Task: estimate the r2SCAN meta-GGA result for Pd3PtCu4 in P4/mmm, tetragonal.
Answer: volume 13 Å³ per atom

Task: estimate the r2SCAN meta-GGA result for chalcopyrite CuBS2.
Answer: mean electron effective mass 0.45 electron masses

Q: What does r2SCAN shifted to the HSE06 gap give for Y2OSe2 in Ibam, orthorhombic?
A: The calculated onset above band gap is 1.42 eV, the onset of direct absorption at 10 per μm is 3.61 eV, the direct absorption at 589 nm is 0.056 per μm and the efficiency of an ideal solar cell 0.5 μm thick by direct absorption is 4.4 %.

Q: What does HSE06 hybrid DFT give for CaY2IrO6 in P21/c?
A: The calculated band gap is 1.6 eV.

Q: What does r2SCAN meta-GGA give for Sr2ZnAl2 in C2/m, monoclinic (remark: metallic, and in good metals electrons carry most of the heat)?
A: The bulk over shear modulus is 1.59, the longitudinal sound speed is 4.34 km/s, the transverse sound speed is 2.54 km/s, the mean sound speed is 2.81 km/s, the Debye temperature is 277 K and the minimum lattice thermal conductivity is 0.57 W/(m K).

Task: estimate the r2SCAN meta-GGA result for CaPtGaSn in Amm2, orthorhombic.
Answer: elastic constant (C11) 111 GPa, elastic constant (C12) 86.8 GPa, elastic constant (C13) 33.9 GPa, elastic constant (C22) 153 GPa, elastic constant (C23) 52.3 GPa and elastic constant (C33) 108 GPa

Task: estimate the HSE06 hybrid DFT result for BaCe2ZnP4 in Cmcm, orthorhombic.
Answer: calculated band gap 0.9 eV

Q: What does r2SCAN meta-GGA give for Hf2ZnN in Cmcm?
A: The shear modulus is 107 GPa, the Young's modulus is 265 GPa, the Poisson ratio is 0.23, the density is 12.1 g/cm³, the hydrostatic bulk modulus is 163 GPa and the universal anisotropy index is 0.18.

Q: What does r2SCAN+rVV10 give for YNb6Cl18 in R-3, rhombohedral?
A: The field gradient Vzz (Y) is -0.68 ×10²¹ V/m², the field gradient's asymmetry (Y) is 0.00, the field gradient Vzz (Nb) is -7.06 ×10²¹ V/m², the field gradient's asymmetry (Nb) is 0.01, the quadrupole coupling size (Nb) is 54.6 MHz and the highest NQR line (Nb) is 9.11 MHz.

Task: estimate the r2SCAN+rVV10 result for Na7In3Se8 in P-1, triclinic.
Answer: distance to the next valence band 0.04 eV

Task: estimate the r2SCAN+rVV10 result for Cs2CdSnI6 in Fm-3m, cubic.
Answer: calculated band gap 0.8 eV

Q: What does r2SCAN+U shifted to the HSE06 gap give for Mo3(PO4)4 in P21/c?
A: The refractive index at 589 nm (at 12° from c) is 1.94, the refractive index at 589 nm (along b) is 1.95 and the refractive index at 589 nm (at 15° from a) is 2.18.